First-principles data

compound, symmetry, method, atomic volume [Å³ per atom]
Th2SbON, "I-4m2, No. 119", DFT-r2SCAN, 21.2
CaCu4Ga, "Cmmm, No. 65", DFT-r2SCAN, 15.3